First-principles data

ωB97M-V//PBE0-D3(BJ) run on gas-phase reaction Sc(MeCp)3 + H2O → Sc(MeCp)2(OH) + MeCpH (remark: not checked against measurements) finished: reaction enthalpy at 298 K = -42.4 kJ mol⁻¹, ΔG (298 K, 1 bar) = -58 kJ mol⁻¹, ΔG (500 K, 1 bar) = -70 kJ mol⁻¹, ΔG (700 K, 1 bar) = -83 kJ mol⁻¹
rev-vdW-DF2 run on vacancy–substitutional complex V_Te–Re_Mo in a freestanding 2H-MoTe2 sheet finished: stable charge state at midgap Fermi level = 0.00 e
DFT (PBEsol) run on β-Si3N4(0001) with 6.0 NH2/nm² and 6.0 NH/nm², band of the Si-N stretch of NH2 bonded to Hf and Si (mixed with the motion of the slab's own bonds; 4 modes per cell) at the reacting site before the step N-HfCl3* + NH3 → N-HfCl2(NH2)* + HCl (earlier: HfCl4 binds at N-H and loses Cl as HCl), 1.5 nm² cell (remark: such values missed their lab check in r2SCAN+rVV10) finished: intensity-weighted band centre (harmonic) = 785 1/cm
DFT (PBEsol) run on the Σ7 (321)[-111] symmetric tilt grain boundary in bcc W, pulled along its normal at 0 K with the lateral lattice held, 60-site bicrystal 5.5 Å across at its narrowest with boundaries 13 Å apart, 520 eV cutoff, strain counted from the clean bicrystal's length, tension positive finished: normal traction at 0% strain = -0.1 GPa, normal traction at 3% strain = 12.0 GPa, normal traction at 6% strain = 21.9 GPa, normal traction at 9% strain = 29.3 GPa, normal traction at 10.5% strain = 32.1 GPa, normal traction at 11.25% strain = 33.1 GPa
ωB97X-D3(BJ) run on product complex of the gas-phase protolysis CoCp2 + N2H4 → Co(NH2NH)Cp + CpH, doublet finished: d(H–C) for the bond formed by the reaction = 1.11 angstrom, H-C Mayer bond order (bond formed by the reaction) = 0.90
hybrid DFT (HSE06) run on N on O's site in amorphous In-Ga-Zn oxide (In:Ga:Zn = 2:2:1), at an O site originally bonded to Ga at 1.83 Å, Ga at 1.99 Å, In at 2.14 Å, Fermi level at the conduction band minimum, against ½N2 and ½O2 (remark: a learned potential made the glass; not checked against measurements, and a related check on crystals missed; a single hole may be bound too weakly; one site in one model) finished: formation energy at charge 0 = 4.52 eV
CCSD(T)//ωB97X-D3(BJ) run on TiF4 + SiCl4 → TiClF3 + SiCl3F (gas-phase ligand exchange) (remark: not checked against measurements) finished: enthalpy of reaction at 298 K = -31.6 kJ mol⁻¹
r2SCAN+rVV10 run on SF6 adsorbed on TiN(111), with a full layer of O in the places of the next N, coverage 1.08 per nm², intact (remark: an idealized termination; at best metastable, as a reacted form is lower in r2SCAN+rVV10) finished: adsorbate net charge from Bader analysis = -0.01 e, change in work function on adsorption (ΔΦ) = -0.04 eV